Simulation summary

Calculations on Sc<sub>2</sub>TaNbO<sub>8</sub> [I-4, tetragonal] (-3% biaxial strain in the (001) plane) with PBE0 yield a theoretical minimum direct band gap of 6.298 eV.
With HSE06@PBE, we obtain for a free-standing 2D crystal of Hf<sub>3</sub>Se<sub>5</sub>S (+2.4% biaxial strain in its plane) a theoretical minimum direct band gap of 2.525 eV.